{"formula": "amorphous ternary oxide containing gallium and zinc in a mole ratio of 1 to 2", "case": "O atom (bonded to 4 Zn; 2.98 Å from the defect) at an O vacancy holding one H (charge -1; as H on metal; the missing O was bonded to 1 Ga and 3 Zn; nearest metals Zn at 1.3 Å, Ga at 1.7 Å, Zn at 2.0 Å, Zn at 2.1 Å and Zn at 3.2 Å)", "xc": "LAK on r²SCAN geometries", "remark": "such values missed their lab check; a learned potential made the glass; it may ionize in a larger cell; metals trap two of the electrons, and in HSE06 such forms are almost never as stable as charge +1", "quadrupole coupling C_Q of ¹⁷O [MHz]": 2.18}
{"formula": "Cl diffusion into the Cu(111) surface", "case": "2.0 Cl atoms/nm², from the most stable surface site to the most stable site 2.15–4.3 Å below the surface", "xc": "rev-vdW-DF2", "remark": "not checked against measurements; a whole plane shifted sideways, so it may depend on the slab's size; the saddle leads to a state with a displaced host atom", "overall barrier (without zero-point energy) [eV]": 4.77, "zero-point correction to the barrier [eV]": 0}